Simulation summary

Crystal  Symmetry  System  Functional  Remark  Result
amorphous SiO2 with a monoclinic HfO2(001) overlayer  -  O vacancy (charge 0; 0.7 Å into the monoclinic HfO2 from the interface; nearest its centre are Hf at 1.7 Å, Hf at 1.7 Å and O at 2.4 Å) in a stack  PBEsol on HSE06 geometries  atoms' shifts narrowly missed their lab check; one small model of the interface  defect-induced Hf 4f core-level binding energy shift (initial-state approximation, mean of 2 atoms at 1.7 Å from the defect centre) 0.06 eV; change in initial-state O 1s binding energy caused by the defect at one atom 2.4 Å from its centre 0.41 eV; change in initial-state O 1s binding energy caused by the defect at one atom 2.5 Å from its centre 0.26 eV; defect-induced initial-state O 1s core-level shift averaged over 2 atoms at 2.7 Å from the defect centre, 3rd highest of the 3 groups at that distance 0.06 eV; initial-state contribution to the defect-induced O 1s binding-energy shift ΔEB of an individual atom 2.7 Å from the defect center (algebraically 2nd highest of 3 distinct shifts at that distance) 0.15 eV; initial-state ΔBE(O 1s) due to the defect (single atom, highest ΔBE of 3 site types 2.7 Å from defect center) 0.31 eV
monoclinic gallium oxide  -  defect pair of N on the O site and Zn on the Ga site, ground-state structure at each charge state q  HSE06  the pair may not be bound; the supercell may bias an open shell's anisotropy; not checked against measurements  E_f(strained) − E_f(unstrained) for q = -1 at EF = E_VBM, hydrostatic ΔV/V0 = -1.5% 103 meV; E_f(strained) − E_f(unstrained) for q = -1 at EF = E_VBM, hydrostatic ΔV/V0 = +1.5% -104 meV; formation energy at -2% (001) biaxial strain relative to the unstrained crystal, charge state -1, Fermi level at the valence band maximum 243 meV; formation energy at +2% (001) biaxial strain relative to the unstrained crystal, charge state -1, Fermi level at the valence band maximum -382 meV; formation energy change ΔE_form at the VBM for defect charge -1 (uniaxial stress ∥ [100], -1% strain) 28 meV; formation energy change ΔE_form at the VBM for defect charge -1 (uniaxial stress ∥ [100], +1% strain) -31 meV
a shorted capacitor of polar (Pca21) Hf0.5Zr0.5O2 (111) between Pt(111) electrodes  -  10 cation planes thick, ordered alloy, fcc Pt strained to fit the film, abrupt single-domain model, polarization counted from cubic fluorite  TASK on r2SCAN+rVV10 geometries  not checked against measurements; an electrode reconstructed  out-of-plane E-field in the film (negative if depolarizing) -0.2 MV/cm
hydroxylated α-Al2O3(0001), with 15.3 bridging OH per nm²  -  reaction O-H* + B(OEt)3 → O-B(OEt)2* + EtOH (first ligand exchange), 1.37 nm² supercell  transition-state theory on rev-vdW-DF2//r2SCAN+rVV10  r2SCAN+rVV10 missed its lab check on barriers; the products lie above the transition state  lg(k/s⁻¹) for passage over the barrier from the adsorbed state at 100 °C 8.5; lg(k/s⁻¹) for passage over the barrier from the adsorbed state at 200 °C 9.4; lg(k/s⁻¹) for passage over the barrier from the adsorbed state at 300 °C 10.0; lg(k/s⁻¹) for passage over the barrier from the adsorbed state at 400 °C 10.4
aqueous-phase breaking of the Si–O bond in SiF-O by H3PO4 at a corner of the triangular prism Si6O9, on the edge linking its two triangles, the remaining corners H-terminated, as a cluster model of SiO2  -  with 3 extra explicit water molecules and 1 M etchant, via an associative route  PBE0-D3(BJ)/SMD//B3LYP-D4  this method missed its lab check; the vibrations don't confirm a saddle  activation free energy at 25 °C (largest rise from the reactants or any earlier minimum) 67.7 kJ/mol; log10(k_Eyring/s⁻¹) per bond at 25 °C with 1 mol/L etchant 0.9
reaction Co(tmeda)Cl2* → Co(CH3N(CH3)CH2CHN(CH3)CH3)Cl2* + H* on Co(0001)  -  tmeda: tetramethylethylenediamine  RPBE//rev-vdW-DF2  this method puts whole depositions too far uphill; a bond is so stretched that an adsorbate may be little more than its pieces  reaction energy at infinite separation of the adsorbed species 1.41 eV
polar orthorhombic (Pca21) Hf0.5Zr0.5O2 with Sc on 12.5% of the cation sites and compensating vacancies on 3.12% of the O sites  -  (111) film at 0% biaxial strain, one quasi-random Hf14Zr14Sc4O62 cell, uniform polarization reversal with the polar and spacer layers swapping roles  r²SCAN  not checked against measurements  transition-state energy for polarization switching, relative to the initial polar state 38.1 meV per formula unit; energy of the switched state referenced to the as-built state, dopants staying on the same sites 26.4 meV per formula unit; Psp (half the switching charge along c) 39.4 μC/cm2
regular As-As bond with 2 added F atoms near the Al2O3/As-terminated In0.5Ga0.5As(001) interface  -  in In0.5Ga0.5As, 1.2 Å from the lower As-terminated In0.5Ga0.5As(001)/Al2O3 interface (no. 2)  HSE06  one site in one model; a lower state of another sort isn't counted; the passivant doesn't stay bonded at the defect; includes a wider rearrangement of the stack; not checked against measurements  binding energy (positive if bound) relative to 2 separate atoms of interstitial F 8.6 Å into the In0.5Ga0.5As (Fermi level at mid-gap of In0.5Ga0.5As) 3.22 eV; binding energy (positive if bound) relative to 2 separate atoms of interstitial F 8.6 Å into the In0.5Ga0.5As (Fermi level at the CBM of In0.5Ga0.5As) 3.10 eV
N on O's site with added H near the interface of amorphous Al2O3 on amorphous InGaZn4O7  -  2.2 Å into the amorphous InGaZn4O7 from interface 1  HSE06  one site in one model; the glass itself may hold the carrier; the passivant doesn't stay bonded at the defect; includes a wider rearrangement of the stack; an unsure charge correction; its depth differs with its charge; this method missed its lab check  thermodynamic transition level ε(+6/+5) relative to the valence band maximum of amorphous InGaZn4O7 0.97 eV
α-gallium nitride  -  defect pair of Fe on the Ga site and O on the N site, charge +1, spin 5/2, about Cs symmetry, nucleus: Fe with 3 N at 1.94 Å and 1 O at 2.03 Å, part of the defect and with the most spin  r2SCAN on HSE06 geometries  transition-metal guests' couplings missed their lab check; the orbital term is left out, and may be large  isotropic ⁵⁷Fe hyperfine coupling constant A_iso -9.29 MHz; axial component T of the ⁵⁷Fe hyperfine tensor (A∥ = a_iso + 2T) -0.12 MHz
3C-silicon carbide  No. 216  Cu on the C site, q = +2, S = 1/2, n_def = 1 × 10²⁰ cm⁻³, no scattering by free electrons or holes  HSE06 (partly with r2SCAN force constants) + T-matrix and Boltzmann transport  the same calculation in r2SCAN missed its lab check on dopants that give free carriers; leaves out scattering by the defect's spin or reorientation; may not be converged in the phonon mesh; rough, as its electronic state depends on the k-points  lattice thermal conductivity at 300 K with defect scattering from the mass difference only 264 W m-1 K-1
diamond cubic silicon  -  defect pair of a substitutional Ge impurity and a substitutional S impurity, μ_tot(q = +1) = 1 μB, μ_tot(q = 0) = 0 μB  DD-r2SCAN  such values missed their lab check  Franck–Condon energy EFC in final charge state +1, from the ground-state geometry of initial charge state 0 0.05 eV; Huang–Rhys factor for lattice relaxation after the charge-state change 0 → +1, evaluated in charge state +1 2.2; ħω_eff, charge state q = +1, along the +1/0 configuration coordinate 22 meV; Franck–Condon energy EFC in final charge state 0, from the ground-state geometry of initial charge state +1 0.04 eV; Huang–Rhys factor for lattice relaxation after the charge-state change +1 → 0, evaluated in charge state 0 2.3; ħω_eff, charge state q = 0, along the +1/0 configuration coordinate 17 meV
a-SiO2 slab carrying 1.4 free OH per nm² of surface  -  etch step (*O)3Si(OH) + HF(g) → (*O)2SiF(OH) + *OH (HF breaking the Si-O back bond, with a neighbouring group of the surface as the proton's relay), Si site with initial Si-O bond lengths of 1.62, 1.64, 1.64 and 1.66 Å, cleavage of the 1.64 Å bond, 1.45 nm² surface cell  HSE06-D3(BJ)//r2SCAN+rVV10  not checked against measurements; one patch of a glass that a learned potential made; one site of one small amorphous model; other bonds change too; the surface is metastable, as it has a lower form  product energy relative to the separated reactants -0.99 eV
bare rutile GeO2(110)  -  ordered monolayer of the amine C4H11N (R-NH2 → RNH2*, R = butyl), 3.74 molecules/nm², 2 per cell  BEEF-vdW on rev-vdW-DF2 geometries  this kind of calculation missed its lab check; sensitive to the slab's thickness; such changes were mostly too negative  WF shift vs. uncoated substrate (flat-band vacuum-level step) -3.24 eV
reaction Ni(CH3CH(CH3)NCHCHNC(CH3)CH3)(iPr-dad)* → Ni(iPr-dad)* + CH3CH(CH3)NCHCHNC(CH3)CH3* on Ni(111)  -  iPr-dad: 1,4-diisopropyl-1,4-diazabutadiene  rev-vdW-DF2  this method puts whole depositions too far uphill; close to its periodic image, so may depend on the cell's size  reaction energy at infinite separation of the adsorbed species -0.05 eV
Si–O bond cleavage in Si(OH)F2-OSi(OH)3 (SiO2 cluster model) by HO2⁻ in aqueous solution with the anion's O–O bond left intact  -  with 3 extra explicit water molecules and 1 M etchant, via an associative route  ωB97M-V/SMD//B3LYP-D4  this method missed its lab check  ΔG(INT3, adduct) vs. separated reactants at 25 °C 2.3 kJ/mol; relative Gibbs energy of the post-reaction complex (25 °C, separated reactants as zero) -42.3 kJ/mol